DFT results

revPBE gives CdTe in P6422, no. 181 a bulk modulus of 40 GPa. As measured, CdTe (cubic, F-43m) has a bulk modulus of 42.4 GPa (298 K).
PBE predicts that simple cubic Bi (P21/m starting geometry) has a density of states within about 0.4 eV of the Fermi level of 0.638 states/eV per atom and an energy relative to the Pm-3m structure of -0.97 meV/atom.
PET-OMat-S (machine-learned potential) gives Co2Cu3Al2 in R3m (remark: without LO-TO splitting) a highest zone-center phonon frequency of 324 cm-1.
GW (G0W0 from PBE) gives HgTe in P3221, no. 154 a computed band gap of 1.06 eV. Measurements on HgTe (zincblende, F-43m) find a band gap of 0.0 eV (298 K, zero-gap, direct).
PBE predicts that Sc3InAlN5 in R3m, no. 160 has a volume of 11.2 Å³/atom.
PBE gives half-Heusler LuNiBi (fixed MgNiBi cell) a net magnetic moment of 0.00 μB/atom.
TPSS gives WPN3 in Amm2, no. 38 (remark: doubtful) a density of states within about 0.2 eV of the Fermi level of 0.099 states/eV per atom.
r2SCAN gives Rb2NaFeF6 in Fm-3m a computed band gap of 2.87 eV.